orthorhombic WTiO4 (space group Cmmm) (+2% [001] uniaxial strain) was studied in PBEsol, where its density of states within about 0.2 eV of the Fermi level equals 0.619 states/eV per atom, its energy relative to the unstrained cell equals 3.716 meV/atom and its uniaxial stress, positive in tension equals 5.593 GPa.